Simulation summary

compound	functional	remark	Ir-C distance in the transition state (breaking bond) [Å]	magnitude of the transition state's imaginary frequency (rigid slab) [cm-1]	net Bader charge on the adsorbate in the transition state [e]	zero-point correction to the forward barrier [eV]
Ir(cyclo-CCH2CH2CHCHCH2CH2CH)* → Ir* + cyclo-CCH2CH2CHCHCH2CH2CH* on Ir(111)	rev-vdW-DF2	the barrier may be too low, as DFT didn't follow the whole path; a much lower path may exist; DFT didn't follow the whole path	2.68	52	-0.16	-0.10